Computed values

With rigid-ion Morse (force field), we obtain for ordered Mg0.5Zn0.5O in P3m1, No. 156 a K_0 of 134 GPa. With DFT-PBEsol, we obtain for FeCoB in Ima2 (-1.5% biaxial strain in the (001) plane) a unit-cell edge length a of 4.086 Å, a lattice parameter b of 4.901 Å, a lattice constant c of 5.034 Å, a ρ of 8.276 g/cm^3, an average nearest-neighbour interatomic distance of 2.091 Å and a minimum distance from B to its nearest neighbors of 2.043 Å. With DFT-PBE, we obtain for YCo2Si2 in I4/mmm, No. 139 a volume per atom of 14.7 A^3/atom. With DFT-r2SCAN, we obtain for ordered Si0.5Ge0.25Sn0.25 in P-4m2, No. 115 (-1% (110) biaxial strain) a strain perpendicular to the (110) plane of 0.771 %.